When an In atom (neighbours O at 2.13, 2.14, 2.15, 2.27 and 2.28 Å; H at 1.90 Å; nearest metal Ga at 3.12 Å; 1.9 Å from the defect) at interstitial H (charge -1; as H on metal; nearest metals In at 1.9 Å, Zn at 1.9 Å, Zn at 2.5 Å, In at 3.2 Å and In at 3.3 Å) in a-InGaZnO₄ (cooling rate 3 K/ps) is calculated with HSE06 ΔSCF on r2SCAN geometries (remark: not checked against measurements; a learned potential made the glass; usually not the lowest form at this charge; includes a lasting rearrangement of the glass; without the cell's charged background, about 0.2 eV higher per unit of positive charge), the core-level In 3d binding-energy shift (relative to its element's mean in the defect-free film) is -0.37 eV.